Computed values

Lu2CTe in P63/mmc was studied in r²SCAN, where its E_f equals -1.06 eV atom⁻¹.
Dy2 Li2 S6 Zr1 in C2/m, monoclinic was studied in r²SCAN, where its E_f equals -2.02 eV atom⁻¹.
C18H16Cl2N2O10 in P-1, triclinic was studied in r²SCAN+rVV10, where its E_f equals -0.32 eV atom⁻¹.
Within r²SCAN, O12 Sm6 Tc1 in R-3, rhombohedral is found to have an E_f of -3.30 eV atom⁻¹.